Simulation summary

Formula; Symmetry; Functional; G_iso [GPa]; Tensile modulus (isotropic) [GPa]; Polycrystalline Poisson's ratio ν; C11 [GPa]; C12 [GPa]; C13 [GPa]
PbAlO(BO3); Pnma; SCAN; 58.0; 144; 0.239; 102; 33.1; 89.5